Simulation summary

The reaction O-BEt2* + NH3 → O-BEt(NH2)* + C2H6 (co-reactant's ligand exchange; following O-H* + BEt3 → O-BEt2* + C2H6; the grafted B is bonded to one O of the surface) on α-cristobalite SiO2(101) slab with 4.9 single Si–OH groups per square nanometer of surface (1.63 nm² cell) was studied in transition-state theory on r2SCAN+rVV10 (remark: this method missed its lab check on barriers), where its base-10 logarithm of the forward reaction rate constant (s⁻¹) from the adsorbed complex at 300 °C equals 0.0 and its base-10 logarithm of the forward reaction rate constant (s⁻¹) from the adsorbed complex at 400 °C equals 1.8.